Computed values

We ran LAK on Hg3STe2(100) (I-4m2, tetragonal) (8.9 Å slab) and found that its E_vac − E_VBM is 5.13 eV.
We ran r2SCAN+SOC on a (101) slab of silver mercury bromide (Ag2HgBr4) (I-42m, tetragonal) (10.7 Å slab) and found that its E_vac − E_VBM is 6.77 eV.
We ran SCAN+rVV10 on ordered Cd0.6Zn0.4Se0.2Te0.8(11-20) (R3m, rhombohedral) (8.8 Å slab) and found that its E_vac − E_VBM is 5.56 eV.
We ran PBEsol on Al3PAs2(100) (Cmc21, orthorhombic) (11.9 Å slab) and found that its E_vac − E_VBM is 5.54 eV.
We ran PBEsol on CdPb2SSe2(100) (I4mm, tetragonal) (8.4 Å slab) and found that its E_vac − E_VBM is 4.80 eV.
When an isolated sheet of tin arsenide (SnAs) (R3m, rhombohedral) (thickness of 3 layers) is calculated with r2SCAN+D3(BJ) (remark: doubtful), the E_vac − E_VBM is 4.83 eV.
We ran LDA on the (100) surface of Cd3Zn2S5 (C2) (17.9 Å film) and found that its E_vac − E_VBM is 6.00 eV.
We ran LDA on the (100) surface of MgGaNO (Pca21) (14.0 Å film) and found that its E_vac − E_VBM is 5.31 eV.
When a sheet of In5Ga3Te2Se6 (Cm) (1 layer) is calculated with HSE06+D3, the E_vac − E_VBM is 6.18 eV.
We ran HISS on the (11-20) surface of BeCdSSe (P3m1) (13.3 Å film) and found that its E_vac − E_VBM is 5.99 eV.
We ran HSE06 on ordered In0.5Ga0.5P(010) (Cm, monoclinic) (10.0 Å slab) and found that its E_vac − E_VBM is 5.68 eV.
We ran r2SCAN+D3(BJ)-ATM on ZnCaOS(11-20) (P63mc, hexagonal) (9.3 Å slab) and found that its E_vac − E_VBM is 5.38 eV.
When vacancy-ordered double perovskite Cs2TeBr6(111) (6.3 Å slab) is calculated with HSE06, the E_vac − E_VBM is 6.41 eV.
We ran r2SCAN on a (010) slab of bismuth oxide (Bi2O3) (Pbcn, orthorhombic) (10.4 Å slab) and found that its E_vac − E_VBM is 5.02 eV.
We ran r2SCAN on the (100) surface of HgZnTe2 (Pmn21) (4.4 Å film) and found that its E_vac − E_VBM is 5.44 eV.
When Ba2Ca2SbBiS(100) (I4mm, tetragonal) (5.2 Å slab) is calculated with PBEsol, the E_vac − E_VBM is 3.11 eV.
When the (100) surface of Ga3NP2 (I-4m2) (3.6 Å film) is calculated with SCAN, the E_vac − E_VBM is 5.34 eV.
When ordered CuIn0.5Al0.5Te2(100) (I-4, tetragonal) (15.2 Å slab) is calculated with PBEsol+D3(BJ), the E_vac − E_VBM is 4.68 eV.
We ran LDA on a thin (100)-oriented layer of Na3H2I (thickness t ≈ 9 Å (ordered-cell indices)) and found that its E_vac − E_VBM is 5.05 eV.
We ran r2SCAN on the (100) surface of Cd2HgS2Te (I-4m2) (10.8 Å film) and found that its E_vac − E_VBM is 5.55 eV.
When the (100) surface of Cd4HgSSe4 (Imm2) (8.6 Å film) is calculated with r2SCAN, the E_vac − E_VBM is 5.95 eV.
When a (010) slab of bowieite (Rh2S3) (8.9 Å slab) is calculated with r2SCAN, the E_vac − E_VBM is 5.63 eV.
We ran OFR2 on ordered Hg0.2Zn0.8S0.6Te0.4(11-20) (R3m, rhombohedral) (6.1 Å slab) and found that its E_vac − E_VBM is 5.63 eV.
We ran r2SCAN on Sr2PbO4-type Mn2GeO4(010) (13.9 Å slab) (remark: not the ground state) and found that its E_vac − E_VBM is 4.26 eV.